DFT results

Zn$_2$SnSe$_4$ [I-42m] was studied in HSE06 hybrid DFT, where its calculated smallest direct gap equals 1.99 eV and its bandgap calculated with spin–orbit coupling (SOC) equals 1.87 eV.